First-principles data

crystal  system  theory  remark  result
(0001) face of low quartz (α-SiO2), terminated by geminal silanols at 9.7 per nm²  -  r²SCAN ΔSCF on r²SCAN+rVV10 geometries  its lab check passed, but had no case like this  binding energy E_b of the 2p3/2 level of interior silicon approximately 5 Å deep (with respect to the vacuum level, aligned to one measured peak) 108.69 eV; binding energy E_b of the 1s level of interior oxygen approximately 5 Å deep (with respect to the vacuum level, aligned to one measured peak) 538.00 eV
bare (010) surface of NiSi (space group Pnma, b < a and b < c)  surface Si atom (bonded to 4 Ni and Si, and to C of the adsorbate; 0.2 Å above the adsorbate-free surface's top heavy atom) beside reacted AlEt3 (split into C4H10Al (on Ni) and C2H5 (on Si)), adsorbed at an areal density of 0.89/nm²  r²SCAN ΔSCF on r²SCAN+rVV10 geometries  its lab check passed, but had no case like this; the thin slab distorts; the surface is metastable, as it has a lower form; other products may be lower  binding energy E_b of the silicon 2p3/2 level with respect to the Fermi energy after calibration to one experimental line 99.45 eV; Si 2p3/2 CLS relative to the substrate component -0.12 eV; Si 2p3/2 initial-state shift vs. the substrate line -0.21 eV; screening component of the substrate-referenced silicon 2p3/2 binding-energy shift 0.09 eV
NH2- and H-passivated Si(100)-2×1 (one of each per dimer, NH2 lining one side of the row and H the other)  surface Si atom (bonded to H and 2 Si, and to O of the adsorbate; 1.6 Å below the adsorbate-free surface's top heavy atom) beside reacted H2O2 (split into H2O (with no bond to the surface) and O (on Si)), adsorbed at an areal density of 0.85/nm²  PBEsol ΔSCF on r²SCAN+rVV10 geometries  other products may be lower  binding energy E_b of the silicon 2p3/2 level with respect to the vacuum level of the surface without adsorbates (calibrated to one measured line) 104.55 eV; Si 2p3/2 CLS relative to the substrate component 1.16 eV